At the GGA-PBEsol level, a single In adatom on Rh(111) shows a minimum adatom–Rh distance in the ground-state adsorption geometry of 2.70 Å, an adsorption height at the most stable site, measured from the clean surface's topmost atom of 2.20 Å, a net Bader charge at the lowest-energy adsorption site of 0.48 e, a magnitude of the adatom's Hirshfeld magnetic moment (spin only) at the lowest-energy site of 0.00 μB and a relative energy of the hcp site with respect to the fcc site of -0.018 eV.